DFT results

crystal, case, functional, remark, result
"loss of one H atom from adsorbed SiH₃OH to the Mo(111) surface, leaving SiH₂OH* and H*", -, harmonic transition-state theory on rev-vdW-DF2, this method missed its lab check on barriers; it probably has a faster way to split, "log10(k_f/s⁻¹) at 200 °C 12.9; log10(k_f/s⁻¹) at 300 °C 12.9; log10(k_f/s⁻¹) at 400 °C 12.9; log10 of the reverse rate constant in s⁻¹ at 300 °C, per site at unit coverages 0.4; log10 of the reactive sticking coefficient at 300 °C 0.0"
conversion of adsorbed Mo(NH₂)Br₄ to adsorbed Mo(HBr)(NH)Br₃ on Mo/N-terminated β-Mo₂N(001), -, harmonic transition-state theory on optB88-vdW//rev-vdW-DF2, the same calculation in rev-vdW-DF2 missed its lab check on barriers, log10(k_f/s⁻¹) at 200 °C -3.1; log10(k_f/s⁻¹) at 300 °C -0.2; log10(k_f/s⁻¹) at 400 °C 1.9; log10 of the reverse rate constant in s⁻¹ at 300 °C 10.1
reaction Al(acac)(CH3)2* → Al(acac)(CH3)* + CH3* on Al/Ir-terminated IrAl(110), acac: acetylacetonate, harmonic transition-state theory on r2SCAN+rVV10//rev-vdW-DF2, the same calculation in rev-vdW-DF2 missed its lab check on barriers; a bond is so stretched that an adsorbate may be little more than its pieces, log10(k_f/s⁻¹) at 200 °C 11.7; log10(k_f/s⁻¹) at 300 °C 12.0; log10(k_f/s⁻¹) at 400 °C 12.2
reaction Rh(cod)(Cp)* → Rh(cod)* + (Cp)* on Rh(111) precovered with 3.8 NH per nm², "1.57 nm² cell, cod: 1,5-cyclooctadiene", harmonic transition-state theory on rev-vdW-DF2, "this method missed its lab check on clean surfaces' barriers; only an estimate, as no saddle converged; may be too fast, as any rise to the separated fragments isn't counted", log10(k_f/s⁻¹) at 200 °C 4.6; log10(k_f/s⁻¹) at 300 °C 6.0; log10(k_f/s⁻¹) at 400 °C 7.0
EtCp(ads) + O(ads) → cyclo[C(CHCH₃)CHCHCHCH](ads) + OH(ads) on Ir(211), -, harmonic transition-state theory on RPBE//rev-vdW-DF2, -, "lg(k_f/s⁻¹) at 200 °C, site-normalised, unit coverages -5.0; lg(k_f/s⁻¹) at 300 °C, site-normalised, unit coverages -1.8; lg(k_f/s⁻¹) at 400 °C, site-normalised, unit coverages 0.3; log10 of the reverse rate constant in s⁻¹ at 300 °C, per site at unit coverages -1.5"
the reaction cyclo[CH(SiCl)CHCHCHCH]* → cyclo[CH(Si)CHCHCHCH]* + Cl* on Si-terminated C49-TiSi2(021) (axes a < c < b), -, harmonic transition-state theory on r2SCAN+rVV10//rev-vdW-DF2, the same calculation in rev-vdW-DF2 missed its lab check on barriers, "log10(k_f/s⁻¹) at 200 °C 5.0; log10(k_f/s⁻¹) at 300 °C 6.3; log10(k_f/s⁻¹) at 400 °C 7.2; log10 of the reverse rate constant in s⁻¹ at 300 °C, per site at unit coverages 2.6"
"loss of one H atom from adsorbed CHCHCO to the Co(0001) surface, leaving CCHCO* and H*", -, harmonic transition-state theory on RPBE//rev-vdW-DF2, -, "log10(k_f/s⁻¹) at 200 °C 7.5; log10(k_f/s⁻¹) at 300 °C 8.5; log10(k_f/s⁻¹) at 400 °C 9.2; log10 of the reverse rate constant in s⁻¹ at 300 °C, per site at unit coverages 8.8"
the reaction Rh(C2H5)(PF3)2* → Rh(C2H4)(PF3)2* + H* on Al/Rh-terminated RhAl(110), -, harmonic transition-state theory on rev-vdW-DF2, this method missed its lab check on barriers, "log10(k_f/s⁻¹) at 200 °C 6.2; log10(k_f/s⁻¹) at 300 °C 7.4; log10(k_f/s⁻¹) at 400 °C 8.2; log10 of the reverse rate constant in s⁻¹ at 300 °C, per site at unit coverages 3.5"
splitting of RuO(CH₂CHCHCH₂)* into co-products RuO* and CH₂CHCHCH₂* on the (10-11) face of ruthenium, -, harmonic transition-state theory on r2SCAN+rVV10//rev-vdW-DF2, the same calculation in rev-vdW-DF2 missed its lab check on barriers, "log10(k_f/s⁻¹) at 200 °C 3.8; log10(k_f/s⁻¹) at 300 °C 5.3; log10(k_f/s⁻¹) at 400 °C 6.4; log10 of the reverse rate constant in s⁻¹ at 300 °C, per site at unit coverages 3.8"
the reaction Ni(CH2CHCH2)(CH2CHCH)* → Ni(CH2CHCH2)* + CH2CHCH* on Si-terminated NiSi2(111), -, harmonic transition-state theory on rev-vdW-DF2, this method missed its lab check on barriers, "log10(k_f/s⁻¹) at 200 °C 10.9; log10(k_f/s⁻¹) at 300 °C 11.3; log10(k_f/s⁻¹) at 400 °C 11.6; log10 of the reverse rate constant in s⁻¹ at 300 °C, per site at unit coverages 6.7"
SiClF₂(ads) → SiF₂(ads) + Cl(ads) on Si-terminated PtSi(011) (axes b < a < c), -, harmonic transition-state theory on r2SCAN+rVV10//rev-vdW-DF2, the same calculation in rev-vdW-DF2 missed its lab check on barriers, "log10(k_f/s⁻¹) at 200 °C 8.1; log10(k_f/s⁻¹) at 300 °C 8.9; log10(k_f/s⁻¹) at 400 °C 9.4; log10 of the reverse rate constant in s⁻¹ at 300 °C, per site at unit coverages 6.5"
CCC* → C2* + C* on Al-terminated RuAl(100), -, harmonic transition-state theory on rev-vdW-DF2, this method missed its lab check on barriers, "log10(k_f/s⁻¹) at 200 °C -0.7; log10(k_f/s⁻¹) at 300 °C 1.7; log10(k_f/s⁻¹) at 400 °C 3.4; log10 of the reverse rate constant in s⁻¹ at 300 °C, per site at unit coverages 1.9"
the reaction Ti(HF)NF2* → TiNF2* + HF* on N/Ti-terminated TiN(100), -, harmonic transition-state theory on rev-vdW-DF2, this method missed its lab check on barriers; a bond is so stretched that an adsorbate may be little more than its pieces; freeing the products takes more than this barrier; a reactant or product has no intact minimum, log10(k_f/s⁻¹) at 200 °C 11.0; log10(k_f/s⁻¹) at 300 °C 11.4; log10(k_f/s⁻¹) at 400 °C 11.7
C₂H₅* → CH₃* + CH₂* on Si-terminated Mo₃Si(110), -, harmonic transition-state theory on rev-vdW-DF2, this method missed its lab check on barriers, "log10(k_f/s⁻¹) at 200 °C -7.1; log10(k_f/s⁻¹) at 300 °C -3.8; log10(k_f/s⁻¹) at 400 °C -1.4; log10 of the reverse rate constant in s⁻¹ at 300 °C, per site at unit coverages -2.3"
the reaction C2H5* → C2H4* + H* on Al-terminated θ-CuAl2(001), -, harmonic transition-state theory on optB88-vdW//rev-vdW-DF2, the same calculation in rev-vdW-DF2 missed its lab check on barriers, "log10(k_f/s⁻¹) at 200 °C 0.6; log10(k_f/s⁻¹) at 300 °C 2.8; log10(k_f/s⁻¹) at 400 °C 4.3; log10 of the reverse rate constant in s⁻¹ at 300 °C, per site at unit coverages 4.0"
reaction (Cp)* → cyclo[CCHCHCHCH]* + H* on Si-terminated tetragonal MoSi2(112), -, harmonic transition-state theory on r2SCAN+rVV10//rev-vdW-DF2, the same calculation in rev-vdW-DF2 missed its lab check on barriers; the surface itself rearranges, log10(k_f/s⁻¹) at 200 °C -1.1; log10(k_f/s⁻¹) at 300 °C 1.6; log10(k_f/s⁻¹) at 400 °C 3.5
"loss of one H atom from adsorbed COOH to the Cu(111) surface, leaving CO₂* and H*", -, harmonic transition-state theory on r2SCAN+rVV10//rev-vdW-DF2, the same calculation in rev-vdW-DF2 missed its lab check on barriers, "log10(k_f/s⁻¹) at 200 °C 1.5; log10(k_f/s⁻¹) at 300 °C 3.6; log10(k_f/s⁻¹) at 400 °C 5.1; log10 of the reverse rate constant in s⁻¹ at 300 °C, per site at unit coverages -2.9"
the reaction SiCl3N(CH3)2* → SiCl2N(CH3)2* + Cl* on Co/Si-terminated CoSi2(110), -, harmonic transition-state theory on r2SCAN+rVV10//rev-vdW-DF2, the same calculation in rev-vdW-DF2 missed its lab check on barriers, "log10(k_f/s⁻¹) at 200 °C 7.3; log10(k_f/s⁻¹) at 300 °C 7.9; log10(k_f/s⁻¹) at 400 °C 8.4; log10 of the reverse rate constant in s⁻¹ at 300 °C, per site at unit coverages -0.8; log10 of the reactive sticking coefficient at 300 °C -2.9"
decomposition of surface-bound PH₃ to PH₂* and H* on Ru/Si-terminated CsCl-type RuSi (110), -, harmonic transition-state theory on RPBE//rev-vdW-DF2, the saddle is mainly another motion than the bond's breaking, "log10(k_f/s⁻¹) at 200 °C 8.2; log10(k_f/s⁻¹) at 300 °C 8.8; log10(k_f/s⁻¹) at 400 °C 9.3; log10 of the reverse rate constant in s⁻¹ at 300 °C, per site at unit coverages 8.7; log10 of the reactive sticking coefficient at 300 °C -0.1"
reaction Pt(MeCp)(CH3)3* + O* → Pt(MeCp)(CH2)(CH3)2* + OH* on Pt(111), -, harmonic transition-state theory on RPBE//rev-vdW-DF2, -, "lg(k_f/s⁻¹) at 200 °C, site-normalised, unit coverages 2.0; lg(k_f/s⁻¹) at 300 °C, site-normalised, unit coverages 3.9; lg(k_f/s⁻¹) at 400 °C, site-normalised, unit coverages 5.2; log10 of the reverse rate constant in s⁻¹ at 300 °C, per site at unit coverages 0.4"
reaction Ir(acac)(CO)2* → Ir(CO)2* + acac* on Si-terminated IrSi(011) (axes b < a < c), acac: acetylacetonate, harmonic transition-state theory on rev-vdW-DF2, this method missed its lab check on barriers, "log10(k_f/s⁻¹) at 200 °C 12.2; log10(k_f/s⁻¹) at 300 °C 12.5; log10(k_f/s⁻¹) at 400 °C 12.7; log10 of the reverse rate constant in s⁻¹ at 300 °C, per site at unit coverages 1.8; log10 of the reactive sticking coefficient at 300 °C 0.0"
the reaction Ti(N(CH3)2)2Cl2* + Al(CH3)2Cl* → Ti(N(CH3)2)2Cl* + Al(CH3)2Cl2* on Al-terminated γ-TiAl(110), -, harmonic transition-state theory on optB88-vdW//rev-vdW-DF2, "the same calculation in rev-vdW-DF2 missed its lab check on barriers; close to its periodic image, so may depend on the cell's size; further bonds break past the saddle", "lg(k_f/s⁻¹) at 200 °C, site-normalised, unit coverages 3.4; lg(k_f/s⁻¹) at 300 °C, site-normalised, unit coverages 5.0; lg(k_f/s⁻¹) at 400 °C, site-normalised, unit coverages 6.1; log10 of the reverse rate constant in s⁻¹ at 300 °C, per site at unit coverages 3.7"
CH₃CH₂OH* + N(CH₃)₂* → HN(CH₃)₂* + CH₃CH₂O* on W(110), -, harmonic transition-state theory on r2SCAN+rVV10//rev-vdW-DF2, the same calculation in rev-vdW-DF2 missed its lab check on barriers, "lg(k_f/s⁻¹) at 200 °C, site-normalised, unit coverages 7.4; lg(k_f/s⁻¹) at 300 °C, site-normalised, unit coverages 8.3; lg(k_f/s⁻¹) at 400 °C, site-normalised, unit coverages 9.0; log10 of the reverse rate constant in s⁻¹ at 300 °C, per site at unit coverages 1.9"
surface reaction CCHCHCHC_ads → CHCHCHC_ads + C_ads at the Al/Sc-terminated (111) surface of Al₃Sc, -, harmonic transition-state theory on optB88-vdW//rev-vdW-DF2, the same calculation in rev-vdW-DF2 missed its lab check on barriers, log10(k_f/s⁻¹) at 200 °C 0.2; log10(k_f/s⁻¹) at 300 °C 2.4; log10(k_f/s⁻¹) at 400 °C 4.0